First-principles data

crystal & symmetry & system & theory & remark & result & observed \\
\hline
K2CaBr4 & I4/mmm & - & evGW@r²SCAN & - & calculated band-gap energy 7.42 eV & - \\
Kr & Fm-3m & - & HSE06+BSE & doubtful: the result may owe much to the strain of another method's geometry & binding energy of the lowest Q = 0 exciton 2.051 eV; index of refraction n at a wavelength of 589 nm accounting for electron-hole attraction 1.469 & Kr (fcc, Fm-3m): exciton binding energy = 1.53 eV (Wannier series Rydberg from n>1 states; n=1 exciton deviates, exciton series spectra); Kr (solid, Fm-3m): refractive index = 1.367 (at 589 nm, 67 K) \\
WTi2Ge3 & Amm2 & - & r²SCAN & - & electronic density of states near the Fermi level (within about 0.2 eV) 0.461 states/eV per atom & - \\
Ni7Sn & Fm-3m & pressure: 1.5 GPa & r²SCAN & - & electronic density of states near the Fermi level (within about 0.2 eV) 0.976 states/eV per atom; spin polarisation near the Fermi level -65.94 %; highest spin magnetic moment among all atomic sites 0.846 Bohr magnetons & - \\
SbSeCl & P63mc & - & r²SCAN+D3(BJ) & - & volume 28.0 Å^3/atom & - \\
SnZnTe2 & P63mc & - & rev-vdW-DF2 & doubtful: the gap is so narrow that the bands may be crossed or inverted & calculated direct band gap 0.544 eV & - \\
Rh3Co4Pt & Pmm2 & - & r²SCAN & - & net magnetic moment μ 1.36 μB/atom & - \\
C8H16N2O8S2 & P-1 & -0.5% uniaxial strain along [001] & HISS & - & calculated band-gap energy 5.44 eV & - \\
Cu2HfP2 & P-3m1 & -1.5% (0001) biaxial strain & r²SCAN & - & volume 14.9 Å^3/atom & - \\
VCo3Se6 & R-3 & - & HSE & - & calculated band-gap energy 0.00 eV & - \\
Mo3Ru3AgAl & Pmm2 & - & AM05 & doubtful: it includes the strain energy of another functional's geometry & E_f 0.19 eV/atom & - \\
Ag4In4Se5S3 & P1 & -2% (001) biaxial strain & HSE & - & volume 26.5 Å^3/atom & - \\
V2WN3 & P3 & +2% (0001) biaxial strain & GGA-PBEsol & - & volume 9.9 Å^3/atom & - \\
Rh4Pt & R-3m & - & rMS-RPBEl & doubtful: it includes the strain energy of another functional's geometry & E_f -0.01 eV/atom & - \\
Sc4As3P & Pm-3m & - & PET-OMat-S (machine-learned potential) & - & speed of sound (longitudinal, polycrystalline) 5.889 km s⁻¹; polycrystalline transverse sound velocity 3.436 km s⁻¹; Debye temperature (elastic) 416.5 K & - \\
MnFeSi & Cm & - & v2-sregTM & - & net magnetic moment μ 0.00 μB/atom & - \\
Ti3NbCo2 & P4/mmm & - & PET-OMat-S (machine-learned potential) & - & elastic modulus C44 59.38 GPa; Poisson's ratio νH in the Hill approximation 0.367; speed of sound (longitudinal, polycrystalline) 5.569 km s⁻¹; polycrystalline transverse sound velocity 2.550 km s⁻¹; Debye temperature (elastic) 349.5 K & - \\
Fe5Co2Ni & P4/mmm & - & SOGGA11 & - & calculated band-gap energy 0.00 eV & - \\
HfFe4Zr & F-43m & constrained to the HfFe4Pd lattice & PET-OMat-S (machine-learned potential) & - & Voigt–Reuss–Hill shear modulus 69.53 GPa; Young's modulus (Voigt–Reuss–Hill average) 171.0 GPa; elastic modulus C11 186.8 GPa; elastic modulus C12 64.76 GPa; elastic modulus C44 75.88 GPa; Poisson's ratio νH in the Hill approximation 0.230 & - \\
Zr6Al2PN & C2/m & - & GGA-PBEsol & - & calculated band-gap energy 0.00 eV & - \\
LaPt4AuGa2 & R-3m & - & PET-OMat-S (machine-learned potential) & - & incompressibility 119 GPa & - \\
ZnCdTe2 & P-4m2 & under uniaxial strain of +3% in the [110] direction & GGA-PBEsol & - & average electron effective mass 0.07 m₀ & - \\
CClN & Pmmn & - & G0W0+BSE & - & binding energy of the lowest Q = 0 exciton 3.717 eV; EX (lowest bright state) 6.865 eV; index of refraction n at a wavelength of 589 nm accounting for electron-hole attraction 1.578 & - \\
HgMnSeTe & P-4m2 & - & r²SCAN & not the ground state & highest spin magnetic moment among all atomic sites 4.438 Bohr magnetons & - \\